bare Mo(110), reaction iPrOH → OiPr* + H* (by O-H scission; iPrOH = isopropanol), 1.12 nm² cell by r²SCAN+rVV10 (remark: not checked against measurements) -> reaction energy (from the separated reactants to the adsorbed products) -2.86 eV
reaction Ru(PhEt)(chd)* → Ru(chd)* + PhEt* on Ru(10-11), PhEt: ethylbenzene, chd: 1,3-cyclohexadiene by optB88-vdW//rev-vdW-DF2 (remark: this method puts whole depositions too far uphill) -> reaction energy (each species adsorbed separately) -3.05 eV